Computed values

HSE12s run on SrRhZn, (100) film, about 9 Å thick (on the ordered crystal's own axes), with Cu for the outermost Rh finished: calculated band gap = 0.00 eV
HSE12s+SOC run on monoclinic Y2SnTe4 (#12), (001) face, 6.8 Å thick film finished: calculated band gap = 0.00 eV
HISS run on tetragonal La5In3 (#140), (101) face, 13.8 Å thick film finished: calculated band gap = 0.00 eV
PBEsol run on rhombohedral KLuO2 (#166), (11-20) face, 6.7 Å thick film finished: calculated band gap = 2.24 eV
HSE06 run on NbW5CN5 (Pm) finished: calculated band gap = 0.00 eV
PBEsol run on rhombohedral SrMg2V2O8 (#160) finished: calculated band gap = 2.86 eV
HSEsol run on monoclinic Ag2HgSiS3Te (#8), (010) face, 4.0 Å thick film finished: calculated band gap = 2.36 eV
PBEsol run on K2CuO2, film, in (110) orientation,, about 11 Å thick, orientation given in the ordered crystal's axes, with cobalt in place of the outermost copper finished: calculated band gap = 0.00 eV
HSE06 run on rhombohedral HfTaVC2 (#160), (11-20) face, 9.3 Å thick film finished: calculated band gap = 0.00 eV
HISS run on tetragonal Ti3IrRh2 (#123) finished: calculated band gap = 0.00 eV
HISS run on tetragonal RhPt2CuNi4 (#139) finished: calculated band gap = 0.00 eV
HSE06 run on rhombohedral Co2AuSn4 (#166) finished: calculated band gap = 0.00 eV